Calculations on the reaction Ru(Et-chd)* + H2 → Ru(H2)* + Et-chd (with the co-reactant's H-H bond parted) on amorphous Ta2O5 with 4.7 OH per nm², carrying the product of Ru(PhEt)(Et-chd) → RuC8H12* + C8H10* (and then C8H10 leaves to the gas) (1.27 nm² cell) with HSE06-D3(BJ)//r2SCAN+rVV10 (remark: not checked against measurements; a barrierless path may exist; a higher saddle may lie on the way; a lower path may exist; one patch of a glass that a learned potential made; the precursor's own reaction is doubtful; the slab has a lower form) yield a transition-state energy (relative to the separated reactants) of 0.99 eV.

Calculations on the reaction Mn(iPr-amd)2 → Mn(iPr-amd)* + iPr-amd* (Mn(iPr-amd)2 = bis(N,N'-diisopropylacetamidinato)manganese) at a full inhibitor layer of aniline (bound by aniline → C6H6N* + ½ H2; 4.5 per nm²), less one molecule per cell, on bare TiN(100) (1.78 nm² cell) with r2SCAN+rVV10 (remark: not checked against measurements; a surface atom is drawn up, over an unknown barrier; the top may be a constrained point on the way into the layer) yield a transition-state energy (relative to the separated reactants) of 3.60 eV and a shift of the transition-state energy by the inhibitor (inhibited less uninhibited surface, each at its best site) of 5.08 eV.

Calculations on the reaction HfCp2Me2 → C12H15Hf* + H* (by C-H scission; HfCp2Me2 = bis(cyclopentadienyl)dimethylhafnium) at a full inhibitor layer of 3-hexyne (bound by hexyne → C6H9* + ½ H2; 3.2 per nm²), less one molecule per cell, on bare Ru(0001) (1.57 nm² cell) with r2SCAN+rVV10 (remark: not checked against measurements) yield a transition-state energy (relative to the separated reactants) of 1.10 eV, an activation barrier (from the adsorbed state) of 1.70 eV, a shift of the transition-state energy by the inhibitor (inhibited less uninhibited surface, each at its best site) of 2.49 eV and a reaction energy (from the separated reactants to the adsorbed products) of 0.59 eV.

Calculations on the reaction MoF6 → MoF6* (in which the surface's Si-Ge bond parts) on OH/H-terminated Si₀.₅Ge₀.₅(100) (Si-OH and Ge-H on every dimer, alternating from side to side along the row) (1.22 nm² cell) with optB88-vdW//r2SCAN+rVV10 (remark: r2SCAN+rVV10 missed its lab check on barriers; a spin crossing wasn't calculated; its electronic state is in doubt; one random arrangement of the alloy; the path was followed in a higher electronic state) yield a transition-state energy (relative to the separated reactants) of -0.39 eV.

Calculations on the reaction N-H* + MoOCl4 → N-MoOCl3* + HCl on NH₂/H-terminated Si(100)-(2×1) (one of each per dimer, all NH₂ on the same side of the dimer row) (1.18 nm² cell) with r2SCAN+rVV10 (remark: this method missed its lab check on barriers; the path was followed in a higher electronic state) yield a transition-state energy (relative to the separated reactants) of -0.75 eV.

With ωB97M-V//r2SCAN+rVV10, we obtain for the reaction Ru(tmm)(CO)3 → Ru(tmm)(CO)2* + CO (Ru(tmm)(CO)3 = tricarbonyl(trimethylenemethane)ruthenium) on aminated (001) surface of monoclinic HfO₂ with bridging NH₂ and OH densities of 3.8 and 3.8 nm⁻², respectively (1.06 nm² cell) (remark: r2SCAN+rVV10 missed its lab check on barriers; a lower path may exist; the slab has a lower form) a transition-state energy (relative to the separated reactants) of 0.77 eV.

Calculations on the reaction Mo(CO)6 → Mo(CO)5* + CO at a full inhibitor layer of octylphosphonic acid (bound by OctPO3H2 + OH* → PC8H18O3* + H2O; 4.1 per nm²) on a-SiO₂ slab with 4.1 surface OH per nm² (1.45 nm² cell) with rev-vdW-DF2//r2SCAN+rVV10 (remark: not checked against measurements; from a constrained structure, not a true saddle; one patch of a glass that a learned potential made; the slab has a lower form) yield a transition-state energy (relative to the separated reactants) of 5.98 eV, an activation barrier (from the adsorbed state) of 6.40 eV and a shift of the transition-state energy by the inhibitor (inhibited less uninhibited surface, each at its best site) of 5.46 eV.

Calculations on the reaction O-H* + HfCl4 → O-HfCl3* + HCl at a full inhibitor layer of acetic acid (bound by AcOH + OH* → C2H3O2* + H2O; 4.5 per nm²), less one molecule per cell, on hydroxylated m-ZrO₂(1̄11), bridging OH coverage 4.5 nm⁻² (1.33 nm² cell) with rev-vdW-DF2//r2SCAN+rVV10 (remark: not checked against measurements) yield a transition-state energy (relative to the separated reactants) of -1.17 eV, an activation barrier (from the adsorbed state) of 0.68 eV, a shift of the transition-state energy by the inhibitor (inhibited less uninhibited surface, each at its best site) of 0.78 eV, a reaction energy (from the separated reactants to the adsorbed products) of -1.31 eV and a reaction energy (from the separated reactants to the separated products) of -0.73 eV.

Calculations on the reaction N-H* + Hf(OtBu)4 → N-Hf(OtBu)3* + tBuOH (Hf(OtBu)4 = tetrakis(tert-butoxo)hafnium) on a-Si₂N₂O with NH₂, OH and NH surface densities of 1.7, 3.4 and 3.4 nm⁻² (1.18 nm² cell) with ωB97M-V//r2SCAN+rVV10 (remark: r2SCAN+rVV10 missed its lab check on barriers; crowded by its periodic images; its edge-sharing tetrahedra may be unusually reactive; one patch of a glass that a learned potential made; the slab has a lower form) yield a transition-state energy (relative to the separated reactants) of -0.71 eV.

Calculations on the reaction Mo(NtBu)2(NMe2)2 → Mo(NtBu)(NMe2)2* + NtBu* (Mo(NtBu)2(NMe2)2 = bis(tert-butylimido)bis(dimethylamido)molybdenum) at a full inhibitor layer of aniline (bound by aniline → C6H6N* + ½ H2; 2.7 per nm²) on clean (110) facet of W (1.48 nm² cell) with r2SCAN+rVV10 (remark: not checked against measurements; from a constrained structure, not a true saddle) yield a transition-state energy (relative to the separated reactants) of 4.05 eV, an activation barrier (from the adsorbed state) of 5.13 eV and a shift of the transition-state energy by the inhibitor (inhibited less uninhibited surface, each at its best site) of 9.23 eV.

Calculations on the reaction MoF6 → MoF5* + F* at a full inhibitor layer of aniline (bound by aniline → C6H6N* + ½ H2; 2.6 per nm²) on clean (110) facet of Mo (1.54 nm² cell) with rev-vdW-DF2//r2SCAN+rVV10 (remark: not checked against measurements; the inhibitors move aside, over an unknown barrier) yield a transition-state energy (relative to the separated reactants) of -0.35 eV, a shift of the transition-state energy by the inhibitor (inhibited less uninhibited surface, each at its best site) of 2.20 eV and a reaction energy (from the separated reactants to the adsorbed products) of -1.35 eV.

Calculations on the reaction O-H* + HfCl4 → O-HfCl3* + HCl at a full inhibitor layer of aniline (bound by aniline + OH* → C6H6N* + H2O; 3.3 per nm²) on La₂O₃(0001) (hexagonal, hydroxylated, 10.0 OH/nm²) (1.20 nm² cell) with optB88-vdW//r2SCAN+rVV10 (remark: not checked against measurements; from a constrained structure, not a true saddle; the slab has a lower form; the surface has many forms, and lower ones may exist) yield a transition-state energy (relative to the separated reactants) of 0.46 eV, an activation barrier (from the adsorbed state) of 1.21 eV and a shift of the transition-state energy by the inhibitor (inhibited less uninhibited surface, each at its best site) of 2.78 eV.